Simulation summary

4H-CSi, pair made of Si-site Ge and the H interstitial, 4H polytype, charge 0, spin 1/2, on the quasi-cubic site of Si, about Cs symmetry, nucleus: Si with 4 C at 1.89 to 1.91 Å and 1 H at 1.93 Å, 1.93 Å from the atom with the most spin by DD-PBE0 on HSE06 geometries (remark: this charge is never the stable one; the isotropic part lacks core polarization) → ²⁹Si Fermi contact term -33.7 MHz, anisotropic ²⁹Si hyperfine constant b (A∥ = a + 2b) 0.56 MHz
the gas-phase dissociative electron attachment e⁻ + WSF → WF⁻ + S by B2GP-PLYP-D3(BJ)//ωB97X-D3(BJ) (remark: not checked against measurements) → thermodynamic energy threshold E_thr at 0 K 4.59 eV
the Σ51 (1 1 10)[1-10] symmetric tilt grain boundary in bcc Ta by r2SCAN meta-GGA → nearest-neighbour Ta–Ta spacing (minimum) 2.59 Å
HfO2 (Pca2_1, orthorhombic), pair made of Hf-site Al and an O vacancy, ground-state structure at each charge state q by HSE06 hybrid DFT (remark: its two charges lie on unlike sites or axes; not checked against measurements) → (0/+) defect level above the top of the valence band 4.14 eV, pressure coefficient of the (+1/0) transition level relative to the valence band maximum -42 meV/GPa, pressure derivative of the (+1/0) level depth below the conduction-band minimum 51 meV/GPa